First-principles data

MACE-MPA-0 (machine-learned potential) run on monoclinic Zr2PtPd (P21/m) finished: heat of formation = -0.87 eV/atom